DFT results

* MgAlInTe4 [No. 40]: sX-LDA (remark: doubtful: it includes the strain energy of another functional's geometry) ΔE_mix vs. Ama2 MgAl2Te4 and Ama2 MgIn2Te4 4.223 meV per atom
* Mg2AlIn3Te8 [C2]: sX-LDA (remark: doubtful: it includes the strain energy of another functional's geometry) ΔE_mix vs. Ama2 MgAl2Te4 and Ama2 MgIn2Te4 -0.858 meV per atom